DFT results

crystal; case; theory; remark; energy of the +2/+1 charge transition level above the valence-band maximum of germanium [eV]; energy of the +2/0 charge transition level above the valence-band maximum of germanium [eV]; energy of the +1/0 charge transition level above the valence-band maximum of germanium [eV]
Ge dangling bond (backed by two O and one Ge) with B in place of the Ge near the interface of GeO2 on Ge(001) (model 2); 1.2 Å into the amorphous GeO2 from interface 1; HISS; "one site in one model; one charge is only metastable; a nearby site is lower; a lower state of another sort isn't counted; the same calculation in HSE06 missed its lab check"; -0.24; -0.67; -1.11